Relaxed structures from a DFT study of B substituting for Si at the Σ3 (112)[1-10] symmetric tilt grain boundary in diamond-cubic Si

They can include metastable forms and reference structures, such as a clean host or a free molecule. Learned potentials proposed many of the starting structures, and made any amorphous part.

A periodic cell (BSi223, net moment 0.2 μB), relaxed in r2SCAN:
224
Lattice="11.549 9.4297 0 -3.8497 9.4297 0 0 0 31.8957" pbc="T T T"
Si -2.777 10.244 0.084
Si 0.86 10.241 0.081
Si 4.922 10.244 0.084
Si 8.559 10.241 0.081
Si 2.889 11.461 0.444
Si 10.588 11.462 0.443
Si -0.957 11.698 0.496
Si 6.742 11.697 0.495
Si 0.897 6.316 1.678
Si 4.882 6.316 1.675
Si -2.185 8.613 1.723
Si 0.27 8.615 1.733
Si 5.513 8.612 1.723
Si 7.969 8.614 1.732
Si 4.746 15.745 1.679
Si 8.731 15.746 1.675
Si -0.964 2.99 2.674
Si 2.892 3.177 2.696
Si 2.891 5.577 2.74
Si 2.886 12.42 2.674
Si 6.741 12.606 2.695
Si 6.74 15.006 2.739
Si -0.963 5.373 2.779
Si 2.887 14.802 2.779
Si 0.99 2.335 3.82
Si 0.938 11.765 3.834
Si 4.84 11.764 3.819
Si 8.636 11.763 3.832
Si -2.809 9.407 3.868
Si 0.88 9.407 3.892
Si 4.891 9.406 3.868
Si 8.579 9.405 3.891
Si 2.897 8.638 4.915
Si 6.746 18.066 4.914
Si -0.967 6.221 4.997
Si 6.734 6.221 4.997
Si 2.892 6.278 4.985
Si 6.74 15.706 4.983
Si -0.976 8.595 5.09
Si 6.723 8.595 5.09
Si 0.966 3.119 6.033
Si 4.817 12.549 6.031
Si 0.972 5.476 6.098
Si 4.805 5.477 6.119
Si 0.96 12.547 6.053
Si 8.657 12.543 6.051
Si 4.822 14.905 6.101
Si 8.652 14.902 6.114
Si -0.955 2.344 7.144
Si 2.899 11.778 7.146
Si 2.909 9.412 7.183
Si 10.606 9.408 7.181
Si -0.971 11.761 7.151
Si 6.727 11.759 7.154
Si -0.983 9.395 7.293
Si 6.717 9.394 7.293
Si 0.968 6.261 8.321
Si 0.986 8.617 8.308
Si 8.685 8.615 8.311
Si 4.819 15.689 8.324
Si 8.652 15.677 8.346
Si 4.81 6.258 8.352
Si -2.91 8.603 8.41
Si 4.791 8.615 8.418
Si -0.952 3.128 9.354
Si 2.873 3.13 9.356
Si 2.905 12.567 9.355
Si 6.722 12.556 9.36
Si -0.954 5.502 9.458
Si 2.878 5.502 9.47
Si 2.901 14.939 9.472
Si 6.725 14.925 9.479
Si 0.96 2.278 10.427
Si 8.661 11.744 10.392
Si 0.967 11.754 10.383
Si 0.978 9.406 10.517
Si 8.677 9.397 10.522
Si 4.81 11.735 10.454
Si -2.902 9.372 10.676
Si 4.807 9.392 10.686
Si -0.937 6.299 11.702
Si 2.853 6.31 11.711
Si 6.783 6.312 11.719
Si 6.695 15.729 11.723
Si -0.887 8.669 11.769
Si 2.817 8.682 11.799
Si 6.813 8.68 11.787
Si 10.513 8.666 11.806
Si 0.967 12.643 12.511
Si 8.653 12.609 12.53
Si 0.951 3.005 12.613
Si 4.817 12.486 12.641
Si 0.957 5.368 12.742
Si 4.815 5.534 12.726
Si 8.659 14.936 12.728
Si 4.813 14.853 12.841
Si 2.962 2.444 13.722
Si 10.508 11.833 13.747
Si 2.819 11.906 13.75
Si 6.799 11.867 13.771
Si -0.272 9.586 13.93
Si 2.199 9.607 13.945
Si 9.879 9.537 13.971
Si 7.426 9.556 13.969
Si 0.956 5.287 15.078
Si 4.808 5.446 15.076
Si 8.661 14.859 15.077
Si 4.812 14.93 15.215
Si -1.009 4.03 15.476
Si 2.931 4.045 15.475
Si 2.878 13.54 15.482
Si 6.737 13.524 15.485
Si -0.897 8.616 16.028
Si 2.81 8.618 16.032
Si 7.046 8.429 16.069
Si 10.269 8.421 16.069
Si 0.956 7.18 16.432
B 8.656 7.152 16.434
Si -2.955 7.398 16.38
Si 4.875 7.41 16.383
Si -1.034 3.076 17.61
Si 2.95 3.117 17.624
Si 7.435 10.213 17.646
Si 9.874 10.203 17.641
Si 6.79 12.524 17.603
Si 2.824 12.562 17.609
Si -0.272 10.247 17.663
Si 2.187 10.262 17.65
Si 4.808 15.789 18.379
Si 0.954 6.255 18.623
Si 4.818 6.446 18.601
Si 4.813 13.354 18.636
Si 8.654 15.856 18.596
Si 0.949 3.848 18.669
Si 4.813 4.062 18.713
Si 8.655 13.463 18.702
Si 2.86 7.097 19.738
Si 6.802 7.088 19.7
Si 6.67 16.508 19.688
Si -0.946 7.089 19.752
Si 10.507 9.442 19.788
Si -0.883 9.453 19.818
Si 2.808 9.462 19.791
Si 6.816 9.454 19.806
Si 0.947 0.787 20.836
Si 4.806 10.241 20.821
Si 0.956 3.152 20.911
Si 0.965 12.641 20.924
Si 4.807 12.616 20.875
Si 8.662 12.63 20.919
Si 8.674 10.249 21.012
Si 0.974 10.262 21.017
Si 2.883 6.315 21.948
Si 6.755 6.323 21.93
Si 6.717 15.741 21.913
Si -0.958 3.951 22.036
Si 2.875 3.954 22.024
Si -0.962 6.315 21.968
Si 2.9 13.39 22.03
Si 6.723 13.381 22.016
Si 4.815 7.089 23.037
Si 8.637 16.508 23.043
Si 0.97 7.096 23.07
Si 8.671 7.092 23.062
Si -2.91 9.448 23.101
Si 4.792 9.462 23.088
Si 0.981 9.464 23.217
Si 8.681 9.46 23.214
Si 2.88 3.169 24.245
Si -0.989 10.241 24.232
Si 6.712 10.242 24.229
Si 6.729 12.599 24.239
Si -0.959 3.178 24.266
Si 2.911 10.256 24.327
Si 10.607 10.252 24.331
Si 2.894 12.612 24.259
Si 0.976 6.302 25.274
Si 4.802 6.304 25.252
Si 4.826 15.73 25.269
Si 8.639 15.728 25.258
Si 0.97 3.932 25.393
Si 4.803 3.93 25.377
Si 4.821 13.361 25.392
Si 8.649 13.357 25.38
Si -0.971 7.109 26.295
Si 6.734 7.11 26.298
Si 2.893 7.15 26.342
Si 6.737 16.579 26.348
Si -0.981 9.455 26.441
Si 6.718 9.456 26.439
Si 2.897 9.486 26.593
Si 10.595 9.484 26.596
Si 0.994 3.127 27.635
Si 0.931 12.559 27.623
Si 4.844 12.557 27.634
Si 8.628 12.557 27.626
Si -2.818 10.191 27.722
Si 0.886 10.191 27.693
Si 4.882 10.191 27.721
Si 8.584 10.191 27.695
Si -0.966 6.229 28.428
Si 6.736 6.229 28.43
Si 2.891 6.419 28.531
Si 6.738 15.848 28.536
Si -0.965 3.91 28.654
Si 2.889 4.058 28.675
Si 2.886 13.339 28.654
Si 6.738 13.487 28.677
Si -2.81 6.993 29.66
Si 0.886 6.992 29.653
Si 4.891 6.992 29.66
Si 4.735 16.421 29.658
Si -2.192 9.282 29.871
Si 0.274 9.283 29.86
Si 5.506 9.281 29.87
Si 7.972 9.283 29.861
Si -0.961 3.992 31.007
Si 2.889 4.144 31.014
Si 2.888 13.42 31.006
Si 6.738 13.573 31.016
Si 0.918 5.395 31.416
Si 4.859 5.393 31.417
Si 4.767 14.823 31.418
Si 8.709 14.823 31.417

A periodic cell (BSi223, net moment 0.1 μB), relaxed in r2SCAN:
224
Lattice="11.549 9.4297 0 -3.8497 9.4297 0 0 0 31.8957" pbc="T T T"
Si -2.777 10.244 0.093
Si 0.86 10.239 0.089
Si 4.921 10.243 0.09
Si 8.559 10.239 0.087
Si 2.888 11.46 0.45
Si 10.586 11.46 0.452
Si -0.955 11.697 0.506
Si 6.742 11.696 0.502
Si 0.897 6.311 1.686
Si 4.882 6.311 1.68
Si -2.185 8.608 1.727
Si 0.27 8.611 1.74
Si 5.513 8.608 1.726
Si 7.969 8.61 1.736
Si 4.746 15.74 1.685
Si 8.731 15.741 1.68
Si -0.969 2.984 2.685
Si 2.897 3.17 2.708
Si 2.892 5.571 2.745
Si 2.886 12.414 2.682
Si 6.741 12.6 2.703
Si 6.74 15 2.743
Si -0.964 5.366 2.783
Si 2.886 14.796 2.784
Si 0.99 2.327 3.823
Si 4.839 11.757 3.826
Si 8.63 11.757 3.849
Si -2.809 9.399 3.872
Si 0.88 9.4 3.901
Si 4.891 9.399 3.87
Si 8.578 9.398 3.896
Si 0.944 11.76 3.854
Si 2.898 8.63 4.92
Si 6.745 18.058 4.918
Si -0.968 6.21 4.999
Si 6.733 6.213 5.001
Si 2.894 6.268 4.988
Si 6.74 15.697 4.987
Si -0.979 8.585 5.095
Si 6.721 8.587 5.093
Si 0.966 3.108 6.034
Si 4.816 12.535 6.04
Si 0.972 5.466 6.099
Si 4.805 5.473 6.126
Si 0.973 12.537 6.079
Si 8.643 12.531 6.074
Si 4.821 14.895 6.102
Si 8.651 14.892 6.116
Si -0.955 2.336 7.146
Si 2.915 9.401 7.185
Si 10.605 9.397 7.186
Si -0.971 11.75 7.154
Si 2.916 11.768 7.183
Si 6.709 11.752 7.19
Si -0.985 9.382 7.298
Si 6.714 9.383 7.295
Si 0.969 6.249 8.319
Si 0.99 8.609 8.307
Si 8.682 8.602 8.31
Si 4.817 15.671 8.325
Si 8.651 15.665 8.344
Si 4.81 6.253 8.356
Si -2.912 8.593 8.419
Si 4.792 8.621 8.434
Si -0.952 3.119 9.353
Si 2.87 3.11 9.357
Si 2.954 12.533 9.406
Si 6.672 12.532 9.409
Si -0.953 5.496 9.455
Si 2.878 5.487 9.466
Si 2.896 14.914 9.463
Si 6.728 14.909 9.472
Si 0.954 2.263 10.429
Si 8.653 11.748 10.377
Si 0.974 11.752 10.376
Si 0.988 9.399 10.512
Si 8.666 9.393 10.514
Si -2.912 9.35 10.691
Si 4.815 9.41 10.696
Si 4.815 11.79 10.691
Si 6.814 6.246 11.71
Si -0.936 6.301 11.696
Si 2.862 6.296 11.701
Si 6.653 15.678 11.718
Si 6.814 8.633 11.772
Si 10.482 8.635 11.804
Si -0.877 8.672 11.769
Si 2.834 8.667 11.788
Si 1.03 12.618 12.508
Si 8.588 12.621 12.506
Si 0.958 3.012 12.607
B 4.808 12.453 12.598
Si 0.961 5.372 12.731
Si 4.826 5.512 12.701
Si 4.808 14.542 12.696
Si 8.647 14.945 12.698
Si 3.035 11.938 13.584
Si 6.583 11.938 13.581
Si 2.991 2.455 13.712
Si 10.474 11.885 13.711
Si -0.225 9.606 13.915
Si 9.838 9.607 13.922
Si 2.259 9.663 13.901
Si 7.357 9.661 13.889
Si 4.808 14.721 15.038
Si 8.638 14.864 15.047
Si 0.96 5.291 15.067
Si 4.83 5.435 15.051
Si 2.863 13.451 15.427
Si 6.754 13.451 15.428
Si -1.019 4.055 15.464
Si 2.939 4.053 15.466
Si -0.855 8.63 16.01
Si 2.79 8.636 16.001
Si 6.829 8.647 16
Si 10.463 8.635 16.013
Si 0.967 7.182 16.419
Si 8.644 7.18 16.393
Si -2.898 7.412 16.357
Si 4.816 7.409 16.371
Si -1.036 3.125 17.611
Si 2.953 3.122 17.614
Si 2.818 12.547 17.587
Si 6.799 12.552 17.592
Si -0.268 10.252 17.664
Si 2.19 10.252 17.653
Si 7.423 10.256 17.664
Si 9.879 10.259 17.657
Si 0.961 6.268 18.619
Si 4.813 6.449 18.598
Si 4.801 15.695 18.598
Si 8.659 15.885 18.59
Si 0.958 3.865 18.668
Si 4.818 4.065 18.702
Si 4.806 13.292 18.653
Si 8.653 13.5 18.7
Si 2.862 7.102 19.746
Si 6.702 16.533 19.733
Si -0.94 7.105 19.753
Si 6.763 7.102 19.753
Si -0.881 9.463 19.82
Si 2.808 9.46 19.797
Si 6.817 9.462 19.819
Si 10.504 9.462 19.797
Si 0.951 0.801 20.841
Si 4.802 10.232 20.841
Si 0.957 3.163 20.911
Si 0.968 12.647 20.92
Si 4.806 12.594 20.901
Si 8.66 12.65 20.918
Si 0.976 10.272 21.019
Si 8.672 10.274 21.018
Si 6.729 15.749 21.948
Si -0.958 3.965 22.037
Si 2.878 3.961 22.024
Si -0.961 6.325 21.971
Si 2.882 6.317 21.956
Si 6.74 6.324 21.972
Si 2.897 13.394 22.038
Si 6.723 13.392 22.023
Si 0.97 7.107 23.074
Si 4.802 7.092 23.066
Si 8.67 7.108 23.073
Si -2.91 9.457 23.107
Si 4.79 9.458 23.107
Si 8.648 16.521 23.063
Si 0.981 9.472 23.221
Si 8.679 9.473 23.22
Si 2.88 3.175 24.248
Si -0.988 10.25 24.237
Si 6.712 10.251 24.237
Si 6.728 12.606 24.247
Si -0.959 3.188 24.268
Si 2.908 10.262 24.336
Si 10.607 10.263 24.335
Si 2.892 12.617 24.268
Si 0.975 6.309 25.279
Si 4.796 6.305 25.275
Si 4.826 15.739 25.278
Si 8.644 15.735 25.273
Si 0.97 3.941 25.395
Si 4.801 3.934 25.386
Si 4.82 13.371 25.396
Si 8.649 13.364 25.386
Si -0.967 7.116 26.307
Si 6.733 7.116 26.307
Si 2.888 7.156 26.356
Si -0.981 9.461 26.447
Si 6.719 9.461 26.447
Si 6.737 16.586 26.356
Si 2.895 9.491 26.602
Si 10.595 9.491 26.601
Si 0.993 3.133 27.638
Si 0.929 12.561 27.632
Si 4.843 12.562 27.638
Si 8.628 12.562 27.631
Si -2.818 10.197 27.727
Si 0.885 10.195 27.702
Si 4.881 10.197 27.727
Si 8.584 10.196 27.701
Si -0.964 6.232 28.438
Si 6.736 6.232 28.437
Si 2.887 6.421 28.543
Si 6.737 15.852 28.543
Si -0.964 3.912 28.66
Si 2.887 4.061 28.682
Si 2.885 13.342 28.659
Si 6.737 13.491 28.681
Si -2.81 6.995 29.668
Si 0.885 6.993 29.665
Si 4.89 6.995 29.667
Si 4.735 16.423 29.665
Si -2.193 9.285 29.877
Si 0.272 9.284 29.868
Si 5.506 9.284 29.875
Si 7.972 9.284 29.866
Si -0.962 3.99 31.013
Si 2.888 4.142 31.022
Si 2.888 13.419 31.012
Si 6.738 13.572 31.021
Si 0.917 5.393 31.424
Si 4.859 5.392 31.421
Si 4.767 14.822 31.423
Si 8.708 14.822 31.421

A periodic cell (BSi223, net moment 0.1 μB), relaxed in r2SCAN:
224
Lattice="11.549 9.4297 0 -3.8497 9.4297 0 0 0 31.8957" pbc="T T T"
Si -2.777 10.242 0.078
Si 0.86 10.239 0.075
Si 4.922 10.242 0.078
Si 8.559 10.239 0.076
Si 2.889 11.459 0.439
Si 10.589 11.46 0.438
Si -0.957 11.697 0.487
Si 6.742 11.696 0.49
Si 0.898 6.314 1.671
Si 4.882 6.315 1.669
Si -2.185 8.611 1.718
Si 0.27 8.613 1.726
Si 5.514 8.611 1.718
Si 7.97 8.613 1.727
Si 4.747 15.743 1.674
Si 8.732 15.745 1.668
Si -0.962 2.989 2.668
Si 2.893 3.175 2.687
Si 2.892 5.576 2.733
Si 2.887 12.418 2.668
Si 6.742 12.605 2.689
Si 6.741 15.005 2.733
Si -0.961 5.371 2.772
Si 2.888 14.8 2.773
Si 0.992 2.334 3.813
Si 0.938 11.763 3.826
Si 4.841 11.764 3.813
Si 8.638 11.763 3.826
Si -2.806 9.406 3.863
Si 0.881 9.405 3.885
Si 4.892 9.406 3.863
Si 8.581 9.405 3.885
Si 2.897 8.636 4.908
Si 6.748 18.066 4.908
Si -0.965 6.22 4.991
Si 6.734 6.22 4.991
Si 2.893 6.276 4.978
Si 6.742 15.706 4.978
Si -0.975 8.594 5.085
Si 6.724 8.594 5.084
Si 0.969 3.119 6.025
Si 0.96 12.543 6.044
Si 4.817 12.549 6.025
Si 8.659 12.543 6.045
Si 0.974 5.476 6.095
Si 4.805 5.473 6.109
Si 4.823 14.905 6.094
Si 8.654 14.902 6.108
Si -0.951 2.345 7.137
Si -0.97 11.759 7.145
Si 2.898 11.776 7.138
Si 6.728 11.759 7.145
Si 2.909 9.41 7.175
Si 10.61 9.409 7.175
Si -0.98 9.394 7.288
Si 6.719 9.394 7.287
Si 0.971 6.262 8.32
Si 4.809 6.251 8.34
Si 0.988 8.618 8.307
Si 8.688 8.616 8.303
Si 4.819 15.69 8.318
Si 8.656 15.679 8.339
Si -2.908 8.604 8.405
Si 4.79 8.606 8.404
Si -0.945 3.132 9.346
Si 2.903 12.563 9.346
Si 6.722 12.557 9.35
Si 2.874 3.127 9.35
Si -0.952 5.504 9.457
Si 2.881 5.497 9.468
Si 2.899 14.935 9.461
Si 6.727 14.926 9.468
Si 0.963 2.281 10.427
Si 4.811 11.716 10.43
Si 0.967 11.756 10.383
Si 8.665 11.751 10.377
Si 0.982 9.408 10.518
Si 8.681 9.404 10.512
Si -2.896 9.375 10.672
Si 4.802 9.379 10.669
Si -0.931 6.306 11.702
Si 2.86 6.304 11.711
Si 6.77 6.308 11.708
Si 6.702 15.733 11.711
Si -0.883 8.674 11.772
Si 2.819 8.672 11.798
Si 6.813 8.675 11.764
Si 10.516 8.671 11.798
Si 0.966 12.642 12.513
Si 8.662 12.634 12.506
Si 0.962 3.013 12.614
Si 4.81 12.455 12.617
Si 0.962 5.375 12.747
Si 4.817 5.534 12.746
Si 8.662 14.954 12.729
Si 4.81 14.816 12.771
Si 2.967 2.447 13.736
Si 2.811 11.871 13.74
Si 6.812 11.877 13.732
Si 10.508 11.867 13.735
Si -0.266 9.584 13.936
Si 7.421 9.586 13.925
Si 9.883 9.577 13.948
Si 2.205 9.578 13.952
Si 0.96 5.297 15.085
Si 4.817 5.458 15.103
Si 4.806 14.729 15.117
Si 8.653 14.872 15.081
Si -1.011 4.046 15.483
Si 2.935 4.054 15.488
Si 2.838 13.47 15.495
Si 6.775 13.463 15.502
Si -0.865 8.632 16.049
Si 6.833 8.635 16.031
Si 2.8 8.613 16.063
Si 10.449 8.607 16.062
Si -2.901 7.41 16.402
Si 0.96 7.179 16.455
Si 8.619 7.167 16.519
Si 4.841 7.401 16.471
Si -1.038 3.116 17.631
Si 2.973 3.154 17.649
Si 2.821 12.553 17.649
Si 7.396 10.217 17.73
Si -0.262 10.273 17.688
Si 2.191 10.256 17.684
Si 9.861 10.254 17.683
Si 6.769 12.545 17.665
Si 0.987 6.263 18.646
Si 8.628 15.871 18.623
Si 0.958 3.862 18.685
Si 4.837 4.118 18.743
Si 4.781 13.362 18.709
Si 8.648 13.485 18.726
Si 5.032 6.522 18.759
Si 4.586 15.794 18.775
Si 2.93 7.086 19.745
Si 6.643 16.52 19.747
Si -0.943 7.096 19.762
B 6.754 7.098 19.776
Si 6.811 9.193 19.823
Si 2.817 9.448 19.82
Si -0.883 9.459 19.832
Si 10.499 9.45 19.817
Si 0.947 0.791 20.848
Si 4.846 10.175 20.82
Si 0.958 3.154 20.923
Si 0.977 12.642 20.93
Si 4.81 12.555 20.909
Si 8.641 12.598 20.924
Si 8.62 10.205 20.999
Si 0.978 10.261 21.027
Si 6.745 6.4 21.722
Si -0.972 3.934 22.034
Si 2.882 3.955 22.027
Si -0.967 6.303 21.973
Si 2.892 6.319 21.956
Si 2.908 13.439 22.006
Si 6.718 13.378 22.024
Si 6.723 15.743 21.954
Si 4.853 7.066 23.007
Si 8.622 7.082 23.017
Si 0.968 7.088 23.068
Si -2.91 9.445 23.11
Si 4.791 9.438 23.091
Si 8.646 16.506 23.064
Si 8.679 9.448 23.21
Si 0.98 9.459 23.221
Si 2.883 3.167 24.246
Si -0.988 10.24 24.235
Si 6.711 10.232 24.226
Si 2.894 12.632 24.234
Si 6.728 12.591 24.243
Si -0.961 3.172 24.266
Si 10.601 10.246 24.33
Si 2.914 10.265 24.314
Si 4.815 6.298 25.23
Si 4.809 15.729 25.235
Si 0.978 6.299 25.272
Si 8.644 15.723 25.27
Si 0.969 3.928 25.39
Si 4.809 3.928 25.374
Si 4.817 13.361 25.385
Si 8.648 13.35 25.382
Si -0.966 7.106 26.3
Si 6.734 7.104 26.294
Si 2.903 7.151 26.322
Si 6.723 16.573 26.328
Si -0.98 9.452 26.442
Si 6.719 9.451 26.436
Si 2.899 9.49 26.581
Si 10.593 9.478 26.593
Si 0.994 3.123 27.631
Si 0.934 12.556 27.619
Si 4.842 12.555 27.627
Si 8.629 12.552 27.626
Si -2.82 10.186 27.719
Si 0.889 10.189 27.689
Si 4.882 10.189 27.715
Si 8.584 10.186 27.692
Si -0.962 6.226 28.429
Si 6.737 6.226 28.425
Si 2.895 6.419 28.515
Si 6.732 15.844 28.521
Si -0.964 3.906 28.651
Si 2.891 4.057 28.666
Si 2.887 13.336 28.651
Si 6.736 13.484 28.671
Si -2.814 6.99 29.65
Si 0.892 6.99 29.646
Si 4.891 6.99 29.653
Si 4.735 16.418 29.653
Si -2.192 9.277 29.866
Si 0.275 9.279 29.855
Si 5.506 9.28 29.864
Si 7.971 9.279 29.857
Si -0.961 3.991 31.002
Si 2.891 4.143 31.006
Si 2.888 13.419 31.003
Si 6.737 13.571 31.01
Si 0.921 5.394 31.409
Si 4.86 5.392 31.411
Si 4.767 14.821 31.413
Si 8.707 14.821 31.41

A periodic cell (BSi223, net moment 0.2 μB), relaxed in r2SCAN:
224
Lattice="11.549 9.4297 0 -3.8497 9.4297 0 0 0 31.8957" pbc="T T T"
Si -2.778 10.24 0.074
Si 0.859 10.236 0.074
Si 4.921 10.24 0.079
Si 8.557 10.237 0.073
Si 2.887 11.457 0.438
Si 10.587 11.457 0.436
Si -0.959 11.693 0.49
Si 6.741 11.694 0.49
Si 0.897 6.311 1.675
Si 4.882 6.312 1.672
Si -2.185 8.609 1.716
Si 0.27 8.61 1.726
Si 5.513 8.609 1.718
Si 7.969 8.611 1.726
Si 4.746 15.741 1.675
Si 8.732 15.742 1.671
Si -0.963 2.986 2.666
Si 2.892 3.172 2.689
Si 2.891 5.573 2.734
Si 2.887 12.416 2.668
Si 6.742 12.602 2.689
Si 6.741 15.003 2.734
Si -0.962 5.368 2.775
Si 2.887 14.798 2.775
Si 0.991 2.332 3.813
Si 0.938 11.76 3.826
Si 4.84 11.761 3.813
Si 8.638 11.761 3.826
Si -2.805 9.404 3.862
Si 0.882 9.402 3.885
Si 4.892 9.404 3.863
Si 8.581 9.402 3.885
Si 2.898 8.634 4.91
Si 6.748 18.064 4.908
Si -0.964 6.218 4.992
Si 6.735 6.218 4.991
Si 2.893 6.274 4.978
Si 6.743 15.704 4.978
Si -0.973 8.592 5.086
Si 6.724 8.592 5.085
Si 0.97 3.117 6.025
Si 0.961 12.541 6.044
Si 4.818 12.547 6.024
Si 8.66 12.541 6.044
Si 0.975 5.474 6.096
Si 4.805 5.47 6.108
Si 4.824 14.903 6.094
Si 8.655 14.9 6.109
Si -0.95 2.344 7.136
Si -0.969 11.758 7.146
Si 2.899 11.773 7.137
Si 6.729 11.757 7.144
Si 2.91 9.408 7.177
Si 10.611 9.408 7.175
Si -0.977 9.392 7.291
Si 6.718 9.392 7.288
Si 4.809 6.248 8.338
Si 0.974 6.26 8.319
Si 0.992 8.615 8.313
Si 8.688 8.615 8.303
Si 4.82 15.689 8.316
Si 8.659 15.678 8.34
Si -2.905 8.603 8.405
Si 4.791 8.603 8.408
Si -0.943 3.132 9.345
Si 2.905 12.561 9.345
Si 6.724 12.556 9.348
Si 2.876 3.127 9.35
Si -0.948 5.503 9.456
Si 2.883 5.497 9.47
Si 2.9 14.932 9.456
Si 6.729 14.926 9.466
Si 0.964 2.281 10.426
Si 4.812 11.709 10.426
Si 0.969 11.75 10.379
Si 8.668 11.751 10.375
Si 0.988 9.404 10.526
Si 8.682 9.405 10.511
Si -2.891 9.375 10.671
Si 4.802 9.374 10.675
Si -0.924 6.308 11.701
Si 2.862 6.306 11.713
Si 6.769 6.305 11.7
Si 6.704 15.734 11.709
Si -0.88 8.675 11.777
Si 2.822 8.674 11.821
Si 6.817 8.673 11.766
Si 10.519 8.672 11.792
Si 0.966 12.636 12.507
Si 8.665 12.639 12.503
Si 0.966 3.018 12.611
Si 4.81 12.446 12.61
Si 4.819 5.524 12.736
Si 8.666 14.959 12.723
Si 0.967 5.379 12.752
Si 4.808 14.805 12.751
Si 2.967 2.445 13.733
Si 2.811 11.873 13.736
Si 6.816 11.878 13.728
Si 10.512 11.88 13.732
Si -0.265 9.587 13.942
Si 7.428 9.587 13.928
Si 9.894 9.59 13.937
Si 2.2 9.591 13.981
Si 0.972 5.303 15.092
Si 4.82 5.439 15.089
Si 4.802 14.716 15.091
Si 8.665 14.887 15.074
Si 2.937 4.041 15.493
Si -1.004 4.057 15.483
Si 2.839 13.449 15.51
Si 6.785 13.483 15.482
Si 6.834 8.627 16.037
Si 10.48 8.629 16.044
Si -0.84 8.639 16.059
Si 2.788 8.66 16.116
Si 8.656 7.177 16.449
Si -2.878 7.423 16.4
Si 4.806 7.41 16.407
Si 0.974 7.182 16.465
Si -1.019 3.141 17.638
Si 2.97 3.113 17.647
Si 6.79 12.556 17.633
Si -0.213 10.249 17.716
Si 7.418 10.255 17.687
Si 9.88 10.269 17.675
Si 2.808 12.515 17.668
Si 2.265 10.179 17.924
Si 4.796 15.699 18.644
Si 8.66 15.882 18.62
Si 0.983 3.896 18.694
Si 4.808 4.096 18.743
Si 1.004 6.316 18.676
Si 4.762 6.497 18.65
Si 4.794 13.299 18.692
Si 8.655 13.498 18.723
Si -0.936 7.105 19.767
Si 6.744 7.115 19.763
Si 2.85 7.374 19.771
B 2.785 9.467 19.82
Si 6.721 9.479 19.83
Si 10.494 9.465 19.815
Si 6.701 16.533 19.757
Si -0.843 9.461 19.856
Si 4.558 10.139 20.723
Si 0.965 0.795 20.849
Si 0.96 3.159 20.922
Si 1.169 10.168 20.904
Si 4.771 12.522 20.905
Si 0.978 12.579 20.915
Si 8.653 12.639 20.933
Si 8.624 10.26 21.011
Si 2.886 6.344 21.902
Si -0.96 3.955 22.042
Si 2.896 3.961 21.997
Si -0.959 6.317 21.979
Si 6.724 6.319 21.973
Si 2.885 13.381 22.031
Si 6.693 13.35 22.016
Si 6.716 15.721 21.956
Si 4.755 9.457 23.037
Si 0.983 7.092 23.068
Si 4.785 7.085 23.064
Si 8.658 7.092 23.071
Si -2.915 9.445 23.105
Si 8.641 16.501 23.062
Si 1.005 9.467 23.153
Si 8.664 9.463 23.212
Si 2.88 3.176 24.224
Si -0.967 10.243 24.19
Si 6.679 10.232 24.201
Si 6.721 12.588 24.243
Si -0.962 3.176 24.268
Si 2.904 10.24 24.322
Si 10.598 10.249 24.326
Si 2.886 12.601 24.259
Si 0.976 6.298 25.27
Si 4.791 6.294 25.268
Si 4.819 15.726 25.275
Si 8.641 15.722 25.271
Si 0.972 3.928 25.386
Si 4.798 3.921 25.377
Si 4.812 13.355 25.39
Si 8.643 13.35 25.38
Si -0.967 7.109 26.294
Si 2.885 7.145 26.35
Si 6.726 7.106 26.3
Si 6.732 16.575 26.349
Si -0.972 9.459 26.412
Si 6.704 9.453 26.421
Si 2.893 9.482 26.589
Si 10.589 9.481 26.59
Si 0.993 3.123 27.627
Si 0.927 12.553 27.622
Si 4.839 12.553 27.632
Si 8.625 12.552 27.624
Si -2.814 10.187 27.702
Si 0.884 10.186 27.688
Si 4.876 10.186 27.717
Si 8.574 10.185 27.681
Si -0.965 6.228 28.426
Si 6.733 6.226 28.431
Si 2.886 6.414 28.535
Si 6.734 15.844 28.535
Si -0.966 3.906 28.647
Si 2.886 4.053 28.673
Si 2.882 13.335 28.651
Si 6.734 13.483 28.673
Si -2.811 6.989 29.656
Si 0.883 6.987 29.656
Si 4.887 6.988 29.66
Si 4.732 16.418 29.657
Si -2.193 9.278 29.857
Si 0.271 9.278 29.853
Si 5.503 9.277 29.865
Si 7.967 9.278 29.852
Si -0.963 3.987 31
Si 2.887 4.139 31.012
Si 2.886 13.416 31.003
Si 6.737 13.57 31.012
Si 0.915 5.389 31.414
Si 4.857 5.388 31.415
Si 4.765 14.819 31.415
Si 8.708 14.818 31.413
